Calculated properties

[DFT (r2SCAN)] low-density amorphous InGaZnO4 (5.53 g/cm³), Zn atom (neighbours O at 1.90 and 1.96 Å; H at 1.55 Å; nearest metal Zn at 2.98 Å; 1.55 Å from the defect) at an O vacancy holding two H (charge 0; as two H on metals; the missing O was bonded to 3 In and 1 Ga; nearest metals Ga at 1.9 Å, In at 2.3 Å, In at 2.4 Å, In at 2.8 Å and In at 3.6 Å) (remark: not checked against measurements; a learned potential made the glass; includes a lasting rearrangement of the glass; with the core hole its sign may differ): initial-state zinc 1s core-electron binding energy minus its mean value in the film without defects = 0.90 eV, initial-state ΔBE(Zn 1s) vs. the same atom without the defect = 0.25 eV